Computed values

crystal & space group & method & theoretical E$_{g}$^dir (with SOC) [eV] \\
\hline
KInSbH & R3m, rhombohedral & r²SCAN+rVV10 & 1.05 \\
Bi$_{24}$B$_{2}$O$_{39}$ & P1, triclinic & r2SCAN meta-GGA & 2.50 \\
Ca$_{3}$BiN & P6$_{3}$/mmc, hexagonal & r²SCAN+rVV10 & 0.63 \\
RbNaI2 & R-3m & r²SCAN+rVV10 & 3.98 \\
α-cadmium tellurite & - & r2SCAN meta-GGA & 3.60 \\
Cs$_{2}$SnI$_{2}$Cl$_{4}$ & I4/mmm, tetragonal & r²SCAN+rVV10 & 1.32 \\
antimony thiophosphate (SbPS$_{4}$) & P$\bar{1}$, triclinic & r²SCAN+rVV10 & 2.15 \\
SbAsP$_{2}$ & Cm, monoclinic & r²SCAN+rVV10 & 0.34 \\